1. Cd2SeTe (R3m): Stillinger-Weber (force field) lowest optical phonon frequency at Γ (imaginary shown as negative) 62.64 cm-1
2. ordered AlP₀.₅As₀.₅ (#160), under biaxial strain of +2.4% in the (0001) plane: PBEsol lowest optical phonon frequency at Γ (imaginary shown as negative) 87.53 cm-1, mean electronic dielectric constant ε_∞ 9.076